Computed values

- MgHgTeSe (space group Pm): DFT-r2SCAN density 5.758 g/cc, mean nearest-neighbour distance 2.669 Å, cell parameter a 6.264 Å, cell parameter along the b axis 4.475 Å, cell length c 8.879 Å, interaxial angle β in the conventional cell 90.14 deg
- Ta2Si3C5 (space group Cm): DFT-r2SCAN density 7.100 g/cc, mean nearest-neighbour distance 1.929 Å, cell parameter a 10.50 Å, cell parameter along the b axis 3.191 Å, cell length c 8.096 Å, interaxial angle β in the conventional cell 119.2 deg